Calculated properties

Mo₃Te₅ in P1̄
functional: r2SCAN+rVV10
D_calc: 7.50 g/cc
E_hull (compound itself excluded from the hull): 32 meV/atom
energy of cohesion: 4.08 eV/atom
DOS at EF: 0.18 per eV per atom

IrMg₂O₄ in I4/mmm
functional: DFT-r2SCAN
cell volume per atom: 10 Å³ per atom